Q: What does GGA-PBEsol give for a 2D sheet of Y₂ClF (remark: doubtful: it includes the strain energy of another functional's geometry)?
A: The alloy formation energy referenced to the corresponding YCl and YF sheets is -29.82 meV atom⁻¹.